DFT results

Fr₃Mn₂Br₇ (space group #139) by r2SCAN+U+rVV10 → magnetization M 0.00 μB/atom
Co₃Si₄ (space group #62) by r2SCAN meta-GGA → real part of the dielectric function at 633 nm 11, absorptive part ε_2 of the complex permittivity for 633 nm light 21